crystal  symmetry  case  functional  remark  result
Li₈CoO₆  #185  at 300 K  r2SCAN+U  -  lattice thermal conductivity along the a axis within a single 100 nm grain 5.2 W m-1 K-1; intragrain lattice thermal conductivity along b for a grain size of 100 nm 5.2 W m-1 K-1; phonon thermal conductivity in the c direction inside one 100 nm grain 4.5 W m-1 K-1
MgS₂  #205  -  r²SCAN  without LO-TO splitting  highest optical phonon frequency at Γ 499 1/cm
Ti₂SnO₆  #162  p-type conduction  r2SCAN + spin-orbit coupling  -  thermoelectric power at room temperature and a carrier density of 1e+18 cm⁻³ 652 μV/K; thermoelectric power at room temperature and a carrier density of 1e+19 cm⁻³ 454 μV/K; thermoelectric power at room temperature and a carrier density of 1e+20 cm⁻³ 257 μV/K; thermoelectric power at room temperature and a carrier density of 1e+21 cm⁻³ 95 μV/K
Sc3Si5  P-62m  -  r²SCAN  -  Drude plasma energy 3.5 eV; r.m.s. band velocity at the Fermi level 0.42 ×10⁶ m/s; electronic density of states N(EF) for both spin directions 0.43 per eV per atom; electron-phonon interaction constant λel-ph 0.51; electron–phonon transport coupling constant λtr 0.50; median phonon energy weighted by α_tr²F(ω)/ω 24 meV
HgZn₂Se₃  #9  -  HSE06 + spin-orbit coupling  -  undoped Seebeck coefficient along the best-conducting direction at 900 K -524 μV/K; intrinsic thermopower along the second most conductive direction at 900 K -556 μV/K; intrinsic thermopower along the third most conductive direction at 900 K -511 μV/K
Ba₃In₂MoO₉  #164  -  r²SCAN  without LO-TO splitting  highest optical phonon frequency at Γ 789 1/cm
ScCrTeO₆  #163  -  r2SCAN+U  -  ω_max 752 1/cm; DOS-weighted average phonon frequency ωav 413 1/cm; θD (from mean phonon frequency) 793 K; largest phonon band gap 45 1/cm; zero-point vibrational energy (ZPVE) 76.9 meV per atom; specific heat capacity at constant volume cV (T = 298 K) 0.499 J/(g K)
rosiaite-type SrSb₂O₆  -  p-type conduction  r2SCAN + spin-orbit coupling  The holes are so heavy that they may hop rather than move in bands, which the calculation assumes  thermoelectric power at 900 K and a carrier density of 1e+18 cm⁻³ 893 μV/K; thermoelectric power at 900 K and a carrier density of 1e+19 cm⁻³ 694 μV/K; thermoelectric power at 900 K and a carrier density of 1e+20 cm⁻³ 496 μV/K; thermoelectric power at 900 K and a carrier density of 1e+21 cm⁻³ 299 μV/K
Ca3AsN  Pm-3m  -  r2SCAN + spin-orbit coupling  The undoped crystal's own electrons and holes change the coefficient by 10 μV/K or more up to 10¹⁸ per cm³ at 900 K, and the second set's often at heavier doping and lower temperature too. Those values hang on the gap, and on giving electrons and holes the same relaxation time. r2SCAN usually makes a gap too narrow. HSE06 gives these bands a gap of 1.44 eV  thermoelectric power of the undoped crystal at 600 K -48 μV/K; thermoelectric power of the undoped crystal at 900 K -49 μV/K
NiPtIrO₆  #163  at 300 K  r2SCAN+U  -  force from third-order IFCs as % of that from second-order IFCs at classical thermal displacements 14; percentage of the inverse lifetime of heat-carrying phonons due to four-phonon collisions 5; Wigner coherence term as a percentage of total κL 2
Sb₂SiTe₄  #166  -  r2SCAN + spin-orbit coupling  The undoped crystal's own electrons and holes change the coefficient by 10 μV/K or more up to 10¹⁸ per cm³ at 300 K, up to 10¹⁹ at 600 K and up to 10²⁰ at 900 K, and the second set's often at heavier doping and lower temperature too. Those values hang on the gap, and on giving electrons and holes the same relaxation time. r2SCAN usually makes a gap too narrow. HSE06 gives these bands a gap of 0.13 eV  thermoelectric power of the undoped crystal at room temperature with density-of-states scattering 41 μV/K; thermoelectric power of the undoped crystal at 600 K with density-of-states scattering 21 μV/K; thermoelectric power of the undoped crystal at 900 K with density-of-states scattering 11 μV/K
Mg₂SeS  #122  conduction electrons  HSE06 + spin-orbit coupling  -  thermoelectric power at 900 K and a carrier density of 1e+18 cm⁻³ -456 μV/K; thermoelectric power at 900 K and a carrier density of 1e+19 cm⁻³ -263 μV/K; thermoelectric power at 900 K and a carrier density of 1e+20 cm⁻³ -115 μV/K
MgIn₃  #221  -  r²SCAN  -  Drude plasma energy 8.7 eV; r.m.s. band velocity at the Fermi level 1.49 ×10⁶ m/s; logarithmic average phonon frequency ω_log 7.6 meV; ħω̄_2 10 meV; product λ⟨ω²⟩ of electron-phonon coupling strength and mean-square phonon energy 61 meV²; phonon energy at which the cumulative electron-phonon coupling λ(ω) reaches half its total 7.6 meV
BaAgAuSiTe₄  #5  conduction electrons  HSE06 + spin-orbit coupling  -  thermoelectric power at 600 K and a carrier density of 1e+18 cm⁻³ -348 μV/K; thermoelectric power at 600 K and a carrier density of 1e+19 cm⁻³ -306 μV/K; thermoelectric power at 600 K and a carrier density of 1e+20 cm⁻³ -120 μV/K
Y2CuB4O10  P21/c  -  HSE06  -  high-frequency dielectric constant ε∞ 3.46; refractive index 1.86; birefringence 0.051; reflectance in the transparent region below the gap 0.090; electronic part of the polarisability (αel) 16.6 Å³ per formula unit
Ti₅GaSb₂  #140  -  r²SCAN  -  pressure dependence ∂νi/∂P of the highest-frequency vibration 3.9 cm-1/GPa; −d ln ω_max/d ln V 1.44; lowest Grüneisen parameter among modes from 50 cm-1 upward 1.0; K0 126 GPa
AgNO₃  #161  -  r²SCAN  -  largest longitudinal piezoelectric stress constant 0.69 C/m²; longitudinal d_max 24.7 pC/N; max. piezo charge constant d (shear mode) 35.6 pC/N; magnitude of dh 22.7 pC/N; largest longitudinal open-circuit electric field per unit uniaxial stress 299 mV m/N; largest squared thickness coupling factor 19.6 %
Cu₂SiTe₃  #9  -  r2SCAN+rVV10 and r2SCAN  signs depend on the cell's orientation  piezoelectric stress coefficient e11 -0.02 C/m²; piezoelectric stress coefficient e12 0.08 C/m²; piezoelectric stress coefficient e13 -0.02 C/m²; piezoelectric stress coefficient e15 -0.04 C/m²; piezoelectric stress coefficient e24 -0.03 C/m²; piezoelectric stress coefficient e26 0.08 C/m²
ZnBeSi₂N₄  #82  p-type conduction  HSE06 + spin-orbit coupling  -  thermoelectric power at 600 K and a carrier density of 1e+18 cm⁻³ 838 μV/K; thermoelectric power at 600 K and a carrier density of 1e+19 cm⁻³ 640 μV/K; thermoelectric power at 600 K and a carrier density of 1e+20 cm⁻³ 443 μV/K; thermoelectric power at 600 K and a carrier density of 1e+21 cm⁻³ 256 μV/K
Cu₃TaTe₂Se₂  #35  -  r2SCAN+rVV10  -  one-dimensional r.m.s. amplitude of vibration of copper atoms at 298 K 0.117 angstrom; one-dimensional r.m.s. amplitude of vibration of tantalum atoms at 298 K 0.082 angstrom; one-dimensional r.m.s. amplitude of vibration of tellurium atoms at 298 K 0.101 angstrom; one-dimensional r.m.s. amplitude of vibration of selenium atoms at 298 K 0.101 angstrom
FeInTeO6  P42nm  at 300 K  r2SCAN+U  -  median phonon MFP for thermal transport 70 nm; median group velocity of heat-carrying phonons 3.5 km/s; κ-weighted median phonon relaxation time 17 ps
Ca₄O₃F₂  #12  at 300 K  r²SCAN  -  frequency ω at which the normalized cumulative κL reaches 50% 92 1/cm; frequency ω at which the normalized cumulative κL reaches 90% 225 1/cm
Cs₂Ag₂ZrTe₄  #21  -  r2SCAN+rVV10  -  rms vibrational amplitude of Zr in the a direction at 298 K 0.104 angstrom; root mean square displacement (RMSD) of Zr along the crystallographic b axis at 298 K 0.115 angstrom; √⟨u_c²⟩ of Zr at 298 K 0.104 angstrom; rms vibrational amplitude of Te in the a direction at 298 K 0.128 angstrom; root mean square displacement (RMSD) of Te along the crystallographic b axis at 298 K 0.139 angstrom; √⟨u_c²⟩ of Te at 298 K 0.129 angstrom
Sr₄TeS₃  #166  -  r2SCAN and r2SCAN+rVV10  -  static relative permittivity 10